Calculated properties

Formula; Space group; System; Theory; Cell volume per atom [Å^3/atom]
K2BaSrI6; R3; -1% biaxial strain in the (0001) plane; PET-MAD-S 1.6 (machine-learned potential); 50.1
MgAg2Al2; C2/m; +2.4% biaxial strain in the (001) plane; DFT-LDA; 16.8